Simulation summary

When an In atom (bonded to 5 O; 3.74 Å from the defect) at interstitial H (charge -1; as H on metal; nearest metals Zn at 1.6 Å, Zn at 2.6 Å, Ga at 2.7 Å, Zn at 3.1 Å and In at 3.1 Å) in a-InGaZnO4 at a low density of 5.24 g/cm³ is calculated with HSE06 on r2SCAN geometries (remark: such values missed their lab check, which had only other elements; a learned potential made the glass; usually not the lowest form at this charge), the quadrupole coupling constant C_Q of ¹¹⁵In is 207 MHz.
When an In atom (bonded to 6 O at 2.05 to 2.63 Å) in amorphous In-Ga-Zn oxide (In:Ga:Zn = 4:1:1) (defect-free, quenched sample 2) is calculated with LAK on r2SCAN geometries (remark: such values missed their lab check, which had only other elements; a learned potential made the glass), the quadrupole coupling constant C_Q of ¹¹⁵In is 366 MHz.
We ran r²SCAN on an In atom (bonded to 5 O; 3.04 Å from the defect) at interstitial H (charge +1; as a hydroxyl; nearest metals In at 2.7 Å, In at 2.7 Å, In at 2.9 Å, Ga at 2.9 Å and In at 3.0 Å) in amorphous indium-gallium oxide (1:1 In:Ga) (remark: such values missed their lab check, which had only other elements; a learned potential made the glass) and found that its quadrupole coupling constant C_Q of ¹¹⁵In is 259 MHz and its EFG tensor asymmetry is 0.59.
We ran LAK on r2SCAN geometries on an In atom (bonded to 5 O; 3.53 Å from the defect) at an O vacancy (charge 0; the missing O was bonded to 3 In; nearest metals In at 1.5 Å, In at 1.9 Å, In at 2.6 Å, In at 3.0 Å and In at 3.5 Å) in amorphous phase of In-Ga-Zn-O with 10:1:1 cation stoichiometry (remark: such values missed their lab check, which had only other elements; a learned potential made the glass) and found that its quadrupole coupling constant C_Q of ¹¹⁵In is -267 MHz.
We ran r²SCAN on an In atom (bonded to 5 O; 3.80 Å from the defect) at an O vacancy holding one H (charge -1; as H on metal; the missing O was bonded to 2 In and 1 Ga; nearest metals In at 1.9 Å, Ga at 2.1 Å, In at 2.3 Å, Zn at 2.7 Å and Zn at 3.2 Å) in amorphous In-Ga-Zn oxide (In:Ga:Zn = 2:1:1) (remark: such values missed their lab check, which had only other elements; a learned potential made the glass; it may ionize in a larger cell; metals trap two of the electrons, and in HSE06 such forms are almost never as stable as charge +1) and found that its quadrupole coupling constant C_Q of ¹¹⁵In is -301 MHz and its EFG tensor asymmetry is 0.85.